Simulation summary

## clean α-Al₂O₃(0001), surface Al atom (bonded to 3 O, and to F of the adsorbate; 0.4 Å above the adsorbate-free surface's top heavy atom) beside intact adsorbed SiF4, at a coverage of 0.73/nm²
r2SCAN+rVV10 results
remark: partly dissociated, with a bond stretched by over 18%; a bond of the surface opens
shortest bond length Al-O: 1.69 Å
longest bond length Al-O: 1.86 Å
bond length Al-F (to the adsorbate): 1.76 Å